First-principles data

compound, symmetry, method, remark, energy relative to the composition-weighted average of MgZnO2 and CdZnO2 in their P-4m2 forms [meV/atom]
MgCd2Zn3O6, C2, DFT (LDA), doubtful: it includes the strain energy of another functional's geometry, 4.494